Computed values

orthorhombic ordered W0.75Mo0.25Si2 in Cmmm by MACE-MPA-0 (machine-learned potential) → E_form -0.4 eV atom⁻¹
TaW in Cmmm by GGA-PBE → E_form -0.1 eV atom⁻¹